First-principles data

crystal  space group  case  method  remark  result  expt.
monoclinic Sc2AlIn3N6  C2/m, #12  (010)-oriented surface, 14.3 Å thick film  DFT-PBE  doubtful: it includes the strain energy of another functional's geometry  surface energy 1.78 J/m2  -
NiPt  P-6m2  (11-20) surface, 6.8 Å film  MACE-MPA-0 (machine-learned potential)  -  surface energy 1.89 J/m2  -
cubic PbGe  F-43m, #216  -  PET-OMat-S (machine-learned potential)  -  volume 33.5 Å³/atom  -
monoclinic ZnCd3TeSe2S  Cm, #8  -  DFT-r2SCAN  -  hole mass (harmonic mean over directions) 0.265 m_e; energy of mixing from Zn4TeSe2S and Cd4TeSe2S in the P-42m structure 8.362 meV/atom  -
rock-salt HfN  -  (110)-oriented surface, 9.6 Å thick film  DFT-PBEsol  -  work function 3.56 eV  HfN (Fm-3m): work function 3.7 eV
hexagonal TiGe  P63/mmc, #194  -  DFT (LDA)  -  density of states at the Fermi level 0.228 states/eV per atom; mean Fermi velocity 3.433 10⁵ m/s  -
monoclinic Ga3AlP3As  Cm, #8  (010)-oriented surface, 7.9 Å thick film  DFT-PBE  -  surface energy 0.71 J/m2  -
monoclinic WSSe  Pm, #6  2D form, thickness of 3 layers  PBE+D3(BJ)  doubtful  ionization potential 4.22 eV  -
BaSi  -  (100)-oriented film, t ≈ 7 Å, outermost Ba atoms replaced with Ca  vdW-DF-cx  -  density of states within about 0.2 eV of the Fermi level 0.565 states/eV per atom  -
triclinic Cd5Hg3SSeTe6  P1, #1  -  DFT-PBE  -  calculated band gap 0.00 eV  -
monoclinic SnPtSe4  C2/c, #15  2D form, thickness of 2 layers  DFT-PBE  -  ionization potential 5.51 eV  -
orthorhombic Ge5Si  Imm2, #44  (100)-oriented surface, 8.0 Å film with H-terminated surfaces  DFT (LDA)  -  electron affinity 2.95 eV  -
SnZnS2  R-3m  -  rev-vdW-DF2  -  lattice constant a 3.849 Å; lattice constant c 46.63 Å  -
orthorhombic MoGe2  Pnma, #62  (010)-oriented surface, 6.9 Å thick film  DFT-PBE  -  mean distance to the nearest neighbour 2.575 Å; distance between the film's outermost nuclei 5.390 Å; shortest distance between two atoms 2.536 Å  -
MgZnSe2  -  (11-20)-oriented film, t ≈ 8 Å, outermost Se atoms replaced with Te  HSE06@PBE  -  electron affinity 3.26 eV  -
rhombohedral PbMgSeTe  R3m, #160  -  DFT-PBE  -  volume 28.2 Å³/atom  -